Calculated properties

- AsTeI (C2/m): an independent-particle absorption spectrum (r²SCAN+rVV10, shifted to HSE06's gap) maximum theoretical power conversion efficiency (PCE) of a solar absorber layer 100 nm thick 13.4 %, birefringence (λ = 589 nm) 2.434, n(589 nm) 4.86, calculated absorption onset relative to the band gap 0.65 eV
- Ba2SbCl (R-3m): an independent-particle absorption spectrum (r²SCAN+rVV10, shifted to HSE06's gap) maximum theoretical power conversion efficiency (PCE) of a solar absorber layer 100 nm thick 22.9 %, birefringence (λ = 589 nm) 0.257, n(589 nm) 2.87, calculated absorption onset relative to the band gap 0.14 eV
- Ta2Ni3S8 (Pbam): r²SCAN with independent particles and HSE06's gap maximum theoretical power conversion efficiency (PCE) of a solar absorber layer 100 nm thick 24.9 %
- RbSnI3 (R3c): an independent-particle absorption spectrum (r²SCAN+rVV10, shifted to HSE06's gap) maximum theoretical power conversion efficiency (PCE) of a solar absorber layer 100 nm thick 22.8 %, birefringence (λ = 589 nm) 0.052, n(589 nm) 3.03, calculated absorption onset relative to the band gap 0.05 eV
- CuGaGeTe4 (I-4): an independent-particle absorption spectrum (r²SCAN+rVV10, shifted to HSE06's gap) maximum theoretical power conversion efficiency (PCE) of a solar absorber layer 100 nm thick 14.5 %, birefringence (λ = 589 nm) 0.057, n(589 nm) 3.49, calculated absorption onset relative to the band gap 0.47 eV
- NaAsTe2 (C2/c): r²SCAN with independent particles and HSE06's gap maximum theoretical power conversion efficiency (PCE) of a solar absorber layer 100 nm thick 20.9 %
- As4Se5I2 (R-3m): an independent-particle absorption spectrum (r²SCAN+rVV10, shifted to HSE06's gap) maximum theoretical power conversion efficiency (PCE) of a solar absorber layer 100 nm thick 18.7 %, birefringence (λ = 589 nm) 1.295, n(589 nm) 5.63, calculated absorption onset relative to the band gap 0.44 eV
- Na2AgAs (Cmcm): r²SCAN with independent particles and HSE06's gap maximum theoretical power conversion efficiency (PCE) of a solar absorber layer 100 nm thick 22.4 %